First-principles data

We ran r2SCAN meta-GGA on Zr2Zn in Cmcm and found that its small-sphere absorption in water over the 400–700 nm range is 15 μm²/μm³ and its small-sphere absorption in water over the 700–1350 nm range is 4.7 μm²/μm³. When ordered BaIn3.5Al0.5 in P-4m2 is calculated with r2SCAN meta-GGA, the ΔE_f is -0.47 eV/atom. When CuMg3Sn2S8 (copper magnesium tin sulfide) in Imm2 is calculated with r2SCAN meta-GGA, the Bader volume averaged over Cu sites is 14.7 Å3, the Bader volume averaged over Mg sites is 5.8 Å3, the Bader volume averaged over Sn sites is 14.7 Å3 and the Bader volume averaged over S sites is 28.7 Å3. When Nb2SbO6 in C2/c is calculated with r2SCAN meta-GGA, the plasma frequency is 1.03 eV, the root-mean-square Fermi velocity is 2.08 ×10⁵ m/s, the resistivity–mean free path product (ρλ) is 103 ×10⁻¹⁶ Ω m², the minimum plasma frequency is 0.63 eV, the maximum Drude plasma frequency is 1.39 eV and the ρλ product along the best axis is 61.6 ×10⁻¹⁶ Ω m². We ran r2SCAN+rVV10 on CsMgPdCl6 in C2 and found that its spontaneous magnetization is 0.043 T. We ran r2SCAN meta-GGA on Hf2FeCoPt2Al2 in P-4m2 and found that its Hf 5d orbital occupancy per atom is 3.1, its normalized first moment of the occupied Hf 5d projected density of states about E_F is -3.33 eV, its Fe 3d orbital occupancy per atom is 7.0, its normalized first moment of the occupied Fe 3d projected density of states about E_F is -1.63 eV, its Co 3d orbital occupancy per atom is 7.8 and its normalized first moment of the occupied Co 3d projected density of states about E_F is -2.51 eV. When KNaFeO3 (potassium sodium iron oxide) in C2/c is calculated with r2SCAN+U, the magnitude of e²qQ/h at the Na site is 2.45 MHz, the highest pure quadrupole resonance frequency of sodium is 1.25 MHz, the iron electric field gradient (V_zz) is -4.07 ×10²¹ V/m² and the asymmetry parameter of the electric field gradient at Fe is 0.77. We ran r2SCAN meta-GGA on Cr4O2SeS in Pm and found that its electron band mass is 1.50 m_0. We ran r2SCAN+rVV10 on Tl4PuSe4 (thallium plutonium selenide) in C2/m and found that its hole mass 6° off the a-axis is 0.70 m_0, its effective hole mass parallel to b is 0.72 m_0 and its hole effective mass m_h* at 6° from the (001) normal is 2.3 m_0. When Ca2LaNi6Zn9 intermetallic in P6/mmm is calculated with r2SCAN meta-GGA, the average partial charge on calcium by Bader partitioning is 1.39 e, the average partial charge on lanthanum by Bader partitioning is 1.28 e, the average partial charge on nickel by Bader partitioning is -0.52 e and the average partial charge on zinc by Bader partitioning is -0.11 e. When Ba2Zn4Ga intermetallic in P2_1/m is calculated with r2SCAN meta-GGA, the optical reflectivity R at 450 nm is 52 %, the optical reflectivity R at 550 nm is 54 %, the optical reflectivity R at 633 nm is 56 % and the optical reflectivity R at 650 nm is 56 %. We ran r2SCAN meta-GGA on MnRuIr2 intermetallic in I4/mmm and found that its colour parameter L* is 86, its CIE 1976 a* coordinate is 0.00, its yellowness (b*) is -1 and its C* (CIELAB color) is 1.